DFT results

HSE06 ΔSCF on r2SCAN+rVV10 geometries predicts that a surface Si atom (bonded to 4 O, and to Mo of the adsorbate; 1.4 Å below the adsorbate-free surface's top heavy atom) beside intact adsorbed Mo(C6H6)2 on dried amorphous SiO2, with strained, exposed Si and 1.4 free OH per nm² (coverage 0.69 per nm²) (remark: its lab check passed, but had no case like this; one small patch, and a learned potential made the glass; the surface is metastable, as it has a lower form) has a core-level Si 2p3/2 binding energy (from the vacuum level of the adsorbate-free surface, calibrated to one measured line) of 108.26 eV and a core-level Si 2p3/2 binding-energy shift (relative to the substrate's own line) of -0.59 eV.